First-principles data

formula	symmetry	system	functional	remark	result
Cu2WS2Se2	Fmm2	freestanding sheet, 2 layers	rSCAN	doubtful	ionization potential (IP) 5.4 eV
InGa3P2As2	Cm	(010) surface, 8.0 Å film	HSE06@PBE	-	computed minimum direct band gap 2.136 eV
Na2Te (010)	Pnma	4.8 Å film	MACE-MPA-0 (machine-learned potential)	-	E_surf 0.3 J/m^2
In6Te3Se2S	Cm	freestanding sheet, 2 layers	r²SCAN	doubtful	electron affinity (EA) 4.1 eV
Si3Ge2Sn (010)	Imm2	4.0 Å film, hydrogen-capped	GGA-PBE	-	computed band gap 1.5 eV
GaAl2As2Sb	P3m1	Ga_Al^{0} (next to 1 As and 3 Sb), 24-atom cell	PBE0	-	computed widest gap in the density of states around E_F 1.459 eV; computed E_gap (HOMO-LUMO) 1.459 eV
ordered Sb2S1.5Te1.5	-	N_S (5-fold site) in a sheet, 1 in 6	MACE-MPA-0 (machine-learned potential)	-	ΔE_sub 2.2 eV
YTaC2 (11-20)	R-3m	9.7 Å film	GGA-PBE	-	computed band gap 0.0 eV
Mo3B2	P4/mbm	(100) surface, 9.0 Å film	GGA-PBE	-	E_surf 3.0 J/m^2
WSe2	-	Nb_W in a sheet, 11.1% Nb	DFT-LDA	-	distance between the outermost atomic planes 3.363 Å; average nearest-neighbor distance at the 6-coordinate dopant site 2.548 Å; ΔA_atom/A_atom 0.740 %
Hf4CN3	Pm-3m	Vac_C^{0}, 32-atom cell	r²SCAN	-	electronic DOS in a window of about ±0.4 eV centered on the Fermi energy 0.306 states/eV per atom
BiSbTe3	R3m	freestanding sheet, 1 layer	HSEsol	-	computed band gap 1.1 eV
SnSi3C4	P3m1	(11-20) surface, 4.8 Å film	GGA-PBEsol	-	average nearest-neighbor distance ⟨d_NN⟩ 1.856 Å; geometric slab thickness excluding atomic radii 3.794 Å; shortest interatomic distance 1.768 Å
LiAg3O2	Ibam	neutral Li vacancy, 24-atom cell	GGA-PBEsol	doubtful	M_tot per cell 0.124 μ_B; largest on-site spin moment 0.011 μ_B
Ge2SbGaTe4Se	P3m1	Bi_Sb, 1 in 4	r²SCAN	doubtful: it includes the strain energy of another functional's geometry	ΔE_sub -0.3 eV
Ge2CrWTe6	-	freestanding sheet	GGA-PBEsol	doubtful: a missing or small moment may come from starting with too little spin, or none	computed band gap 0.0 eV